DFT results

Q: What does r²SCAN give for tetragonal GeCO₄ (space group No. 82)?
A: The electron effective mass is 0.61 m0.

Task: estimate the GGA-PBEsol result for hexagonal Ti₅Al₄ (space group No. 193) (on the lattice of Zr5Al4).
Answer: electronic DOS in a window of about ±0.4 eV centered on the Fermi energy 1.206 states/eV per atom, electron spin polarization in an energy window around EF -1.29 % and largest local spin magnetic moment μ_spin 0.257 μ_B